[rVV10] tetragonal Sr₄Pd₄Au₄As₄Bi₃Sb (I4mm, No. 107) (remark: doubtful: it includes the strain energy of another functional's geometry): formation energy per atom = -0.5 eV/atom
[GGA-PBEsol] triclinic NbVO₅ (P1̄, No. 2): formation energy per atom = -2.5 eV/atom
[r2SCAN+SOC] tetragonal SrPt₂Zn₄ (P4₂/mnm, No. 136) (remark: doubtful: it includes the strain energy of another functional's geometry): formation energy per atom = -0.6 eV/atom
[rev-vdW-DF2] orthorhombic H₂HgNCl (Pmma, No. 51): formation energy per atom = -0.4 eV/atom